First-principles data

Crystal, Case, Theory, Remark, Result
InGaZnO4 in the amorphous phase, "O atom (bonded to 1 In and 2 Ga at 1.84 to 2.24 Å), quenched structure 3, no defects", HSE06 on r²SCAN geometries, such values missed their lab check; a learned potential made the glass, ¹⁷O QCC (C_Q) 4.32 MHz
amorphous In-Ga-O with In:Ga = 3:1, "O atom (bonded to 3 In and 1 Ga at 1.83 to 2.38 Å), quenched structure 2, no defects", DFT-r2SCAN, such values missed their lab check; a learned potential made the glass, ¹⁷O QCC (C_Q) -2.55 MHz; EFG tensor asymmetry 0.42
Ga2O3 in the amorphous phase, "O atom (bonded to 3 Ga; 1.73 Å from the defect) at interstitial H (charge +1; as a hydroxyl; nearest metals Ga at 2.4 Å, Ga at 2.5 Å, Ga at 2.5 Å, Ga at 2.7 Å and Ga at 2.8 Å)", LAK on r²SCAN geometries, such values missed their lab check; a learned potential made the glass, ¹⁷O QCC (C_Q) 5.05 MHz
amorphous In-Ga-Zn oxide (In:Ga:Zn = 1:1:2), "O atom (bonded to 1 In, 1 Ga and 1 Zn; 3.78 Å from the defect) at interstitial H (charge -1; as a hydroxyl; nearest metals Ga at 2.4 Å, In at 2.6 Å, Zn at 2.9 Å, Ga at 3.1 Å and Ga at 3.3 Å)", DFT-r2SCAN, "such values missed their lab check; a learned potential made the glass; metals trap two of the electrons, and in HSE06 such forms are almost never as stable as charge +1; includes a lasting rearrangement of the glass", ¹⁷O QCC (C_Q) 4.53 MHz; EFG tensor asymmetry 0.20
amorphous In-Ga-Zn-O (In:Ga:Zn = 1:3:2), "O atom (bonded to 1 Ga and 3 Zn; to 1 Ga and 2 Zn without the defect; 2.70 Å from the defect) at an O vacancy holding one H (charge +1; as H on metal; the missing O was bonded to 1 In, 1 Ga and 1 Zn; nearest metals Zn at 1.7 Å, Ga at 2.0 Å, In at 2.6 Å, Ga at 3.1 Å and Ga at 3.2 Å)", LAK on r²SCAN geometries, "such values missed their lab check; a learned potential made the glass; the sign means little, as η is near 1", ¹⁷O QCC (C_Q) 3.38 MHz
amorphous In-Ga-Zn-O (In:Ga:Zn = 5:1:6), "O atom (bonded to 3 In and 1 Zn; 3.23 Å from the defect) at interstitial H (charge -1; as a hydroxyl; nearest metals In at 2.6 Å, In at 2.7 Å, In at 2.7 Å, Zn at 2.8 Å and Ga at 2.9 Å)", LAK on r²SCAN geometries, "such values missed their lab check; a learned potential made the glass; metals trap two of the electrons, and in HSE06 such forms are almost never as stable as charge +1; includes a lasting rearrangement of the glass", ¹⁷O QCC (C_Q) -2.33 MHz
amorphous In-Ga-Zn-O (In:Ga:Zn = 5:1:3), "O atom (bonded to 2 In, 1 Ga and 1 Zn; 2.83 Å from the defect) at interstitial H (charge -1; as a hydroxyl; nearest metals Ga at 2.4 Å, In at 2.4 Å, In at 2.7 Å, Ga at 2.9 Å and In at 2.9 Å)", DFT-r2SCAN, "such values missed their lab check; a learned potential made the glass; the structure isn't a minimum in HSE06; metals trap two of the electrons, and in HSE06 such forms are almost never as stable as charge +1; includes a lasting rearrangement of the glass", ¹⁷O QCC (C_Q) 4.09 MHz; EFG tensor asymmetry 0.20
amorphous In-Zn-O with In:Zn = 5:1, "O atom (bonded to 3 In and 1 Zn at 1.97 to 2.29 Å), quenched structure 2, no defects", DFT-r2SCAN, such values missed their lab check; a learned potential made the glass, ¹⁷O QCC (C_Q) 1.98 MHz; EFG tensor asymmetry 0.52
amorphous In-Ga-O with In:Ga = 1:1, "O atom (bonded to 1 In and 3 Ga; 2.99 Å from the defect) at interstitial H (charge +1; as a hydroxyl; nearest metals Ga at 2.4 Å, In at 2.6 Å, In at 2.6 Å, In at 2.9 Å and In at 3.2 Å)", DFT-r2SCAN, such values missed their lab check; a learned potential made the glass, ¹⁷O QCC (C_Q) -2.22 MHz; EFG tensor asymmetry 0.62
amorphous In-Ga-Zn oxide (In:Ga:Zn = 3:1:2), "O atom (bonded to 2 In and 2 Zn at 1.98 to 2.17 Å), defect-free, quenched sample 3", DFT-r2SCAN, such values missed their lab check; a learned potential made the glass, ¹⁷O QCC (C_Q) -2.80 MHz; EFG tensor asymmetry 0.38
amorphous In-Ga-Zn-O (In:Ga:Zn = 2:1:1), "O atom (bonded to 1 In, 2 Ga and 1 Zn; 3.09 Å from the defect) at interstitial H (charge +1; as a hydroxyl; nearest metals Zn at 2.3 Å, Zn at 2.3 Å, In at 2.6 Å, Ga at 2.8 Å and In at 3.0 Å)", DFT-r2SCAN, such values missed their lab check; a learned potential made the glass, ¹⁷O QCC (C_Q) -3.30 MHz; EFG tensor asymmetry 0.63
amorphous In-Ga-Zn-O (In:Ga:Zn = 2:1:2), "O atom (bonded to 1 In, 1 Ga and 2 Zn; 2.86 Å from the defect) at an O vacancy holding one H (charge -1; as H on metal; the missing O was bonded to 1 In, 1 Ga and 1 Zn; nearest metals Ga at 1.8 Å, Zn at 2.0 Å, In at 2.5 Å, Zn at 3.0 Å and Zn at 3.3 Å)", DFT-r2SCAN, "such values missed their lab check; a learned potential made the glass; it may ionize in a larger cell; metals trap two of the electrons, and in HSE06 such forms are almost never as stable as charge +1; includes a lasting rearrangement of the glass", ¹⁷O QCC (C_Q) -2.90 MHz; EFG tensor asymmetry 0.81
amorphous In-Ga-Zn-O (In:Ga:Zn = 1:3:6), "O atom (bonded to 1 Ga and 3 Zn; 2.88 Å from the defect) at interstitial H (charge -1; as a hydroxyl; nearest metals Zn at 2.3 Å, Zn at 2.4 Å, Ga at 2.4 Å, Zn at 2.7 Å and Zn at 2.9 Å)", HSE06 on r²SCAN geometries, "such values missed their lab check; a learned potential made the glass; metals trap two of the electrons, and in HSE06 such forms are almost never as stable as charge +1", ¹⁷O QCC (C_Q) 3.00 MHz
amorphous In-Ga-O with In:Ga = 2:1, "O atom (bonded to 2 In and 1 Ga; 3.15 Å from the defect) at interstitial H (charge -1; as H on metal; nearest metals In at 1.9 Å, In at 1.9 Å, In at 2.8 Å, In at 3.0 Å and In at 3.3 Å)", HSE06 on r²SCAN geometries, such values missed their lab check; a learned potential made the glass; usually not the lowest form at this charge; includes a lasting rearrangement of the glass, ¹⁷O QCC (C_Q) 5.30 MHz
amorphous In-Ga-Zn-O (In:Ga:Zn = 3:1:1), "O atom (bonded to 3 In and 1 Zn; 2.96 Å from the defect) at an O vacancy (charge +2; the missing O was bonded to 2 In and 1 Zn; nearest metals In at 2.6 Å, In at 2.6 Å, Zn at 2.9 Å, Ga at 3.1 Å and In at 3.5 Å)", LAK on r²SCAN geometries, such values missed their lab check; a learned potential made the glass; includes a lasting rearrangement of the glass, ¹⁷O QCC (C_Q) -2.87 MHz
amorphous Ga-Zn-O with Ga:Zn = 1:1, "O atom (bonded to 1 Ga and 2 Zn; 3.55 Å from the defect) at interstitial H (charge -1; as a hydroxyl; nearest metals Ga at 2.3 Å, Zn at 2.5 Å, Zn at 2.8 Å, Zn at 2.9 Å and Zn at 3.0 Å)", DFT-r2SCAN, "such values missed their lab check; a learned potential made the glass; metals trap two of the electrons, and in HSE06 such forms are almost never as stable as charge +1; includes a lasting rearrangement of the glass", ¹⁷O QCC (C_Q) 4.17 MHz; EFG tensor asymmetry 0.82
amorphous In-Ga-Zn-O (In:Ga:Zn = 2:2:1), "O atom (bonded to 1 In, 1 Ga and 1 Zn at 1.82 to 2.24 Å), quenched structure 1, no defects", DFT-r2SCAN, such values missed their lab check; a learned potential made the glass, ¹⁷O QCC (C_Q) 6.45 MHz; EFG tensor asymmetry 0.36
amorphous In-Ga-Zn-O (In:Ga:Zn = 4:1:1), "O atom (bonded to 4 In; 2.95 Å from the defect) at an O vacancy holding one H (charge -1; as H on metal; the missing O was bonded to 3 In and 1 Zn; nearest metals Zn at 1.6 Å, In at 2.1 Å, In at 2.2 Å, In at 3.6 Å and In at 3.7 Å)", HSE06 on r²SCAN geometries, "such values missed their lab check; a learned potential made the glass; it may ionize in a larger cell; metals trap two of the electrons, and in HSE06 such forms are almost never as stable as charge +1; includes a lasting rearrangement of the glass", ¹⁷O QCC (C_Q) -1.68 MHz
amorphous In-Ga-Zn-O (In:Ga:Zn = 1:1:4), "O atom (bonded to 1 Ga and 2 Zn; to 1 In, 1 Ga and 2 Zn without the defect; 2.44 Å from the defect) at an O vacancy (charge +2; the missing O was bonded to 4 Zn; nearest metals Zn at 2.0 Å, Zn at 2.1 Å, Zn at 2.2 Å, Zn at 2.8 Å and Zn at 3.3 Å)", DFT-r2SCAN, such values missed their lab check; a learned potential made the glass, ¹⁷O QCC (C_Q) 3.97 MHz; EFG tensor asymmetry 0.15
amorphous In-Zn oxide (In:Zn = 1:3), "O atom (bonded to 2 In and 2 Zn at 1.95 to 2.08 Å), defect-free, quenched sample 3", DFT-r2SCAN, such values missed their lab check; a learned potential made the glass, ¹⁷O QCC (C_Q) 3.53 MHz; EFG tensor asymmetry 0.59
amorphous In-Ga-Zn-O (In:Ga:Zn = 10:1:1), "O atom (bonded to 3 In and 1 Ga; 3.69 Å from the defect) at an O vacancy (charge 0; the missing O was bonded to 2 In and 1 Ga; nearest metals In at 1.7 Å, In at 1.8 Å, Ga at 2.2 Å, In at 3.6 Å and Zn at 3.8 Å)", DFT-r2SCAN, such values missed their lab check; a learned potential made the glass; it may ionize in a larger cell, ¹⁷O QCC (C_Q) -2.01 MHz; EFG tensor asymmetry 0.72
amorphous In-Zn-O with In:Zn = 1:5, "O atom (bonded to 1 In and 3 Zn; 3.91 Å from the defect) at interstitial H (charge -1; as a hydroxyl; nearest metals Zn at 2.3 Å, Zn at 2.3 Å, In at 2.5 Å, Zn at 2.6 Å and Zn at 2.6 Å)", LAK on r²SCAN geometries, "such values missed their lab check; a learned potential made the glass; it may ionize in a larger cell; metals trap two of the electrons, and in HSE06 such forms are almost never as stable as charge +1; includes a lasting rearrangement of the glass; the sign means little, as η is near 1", ¹⁷O QCC (C_Q) -1.32 MHz
amorphous In-Ga-Zn oxide (In:Ga:Zn = 4:2:3), "O atom (bonded to 3 In and 1 Ga at 1.86 to 2.28 Å), defect-free, quenched sample 4", LAK on r²SCAN geometries, such values missed their lab check; a learned potential made the glass, ¹⁷O QCC (C_Q) 2.52 MHz
amorphous In-Ga-Zn-O (In:Ga:Zn = 1:4:1), "O atom (bonded to 1 In, 1 Ga and 1 Zn at 1.84 to 2.01 Å), quenched structure 1, no defects", HSE06 on r²SCAN geometries, such values missed their lab check; a learned potential made the glass, ¹⁷O QCC (C_Q) 5.61 MHz